Simulation summary

Q: What does r2SCAN+rVV10 give for PuBrCl3 in Cmcm?
A: The computed minimum direct band gap is 1.02 eV and the computed band gap with SOC is 0.86 eV.

Q: What does hybrid DFT (HSE06) give for ZrSrK2Se4 in P2/m?
A: The computed minimum direct band gap is 1.57 eV and the computed band gap with SOC is 1.51 eV.